| Compound | System | Method | Remark | Result |
|---|---|---|---|---|
| interstitial H near the interface of ZrO2/SiO2 on Si(001) | 0.7 Å into the amorphous SiO2 from interface 2, the first interface of SiO2 with ZrO2, bonded to 1 O at charge +1, bonded to 2 Zr at charge -1 | HSE06 hybrid DFT | one site in one model; the H stays a proton, with its electrons on the stack's own atoms | total spin moment in charge state 0 1 Bohr magnetons; d(H–O), shortest bond of the H atom, q = 0 0.974 Å; IAO charge on the hydrogen atom (q = 0) 0.41 e; Hirshfeld spin population of the most spin-polarized atom, Zr, charge state 0 0.51 Bohr magnetons |
| N-vacancy–2F complex near the interface of a Si3N4 overlayer on the polar GaN faces | 1.2 Å into the amorphous Si3N4 from interface 1, the Ga face, (0001), of GaN against Si3N4 | HSE06 hybrid DFT | one site in one model | total spin moment in charge state +1 0.00 Bohr magnetons |
| vacant As site near the interface of Al2O3 with As-terminated GaAs(001) | 6.5 Å into the GaAs from interface 1, the upper As-terminated (001) face of GaAs against Al2O3, at a site bonded to 4 Ga | HSE06 hybrid DFT | one site in one model; the defect moves or rebonds away from this site | total spin moment in charge state -3 0.00 Bohr magnetons; shortest distance between Ga atoms on opposite sides of the vacancy, charge state -3 2.42 Å |
| oxygen interstitial near the heterointerface of an amorphous HfO2 film on amorphous Al2O3 | 3.1 Å into the amorphous HfO2 from interface 1, bonded to 2 Hf + 1 O at charge +2, bonded to 3 Hf at charge -2 | HSE06 hybrid DFT | one site in one model | total spin moment in charge state -2 0.00 Bohr magnetons; d(O–Hf), shortest bond of the O atom, q = -2 1.965 Å; IAO charge on the oxygen atom (q = -2) -0.71 e |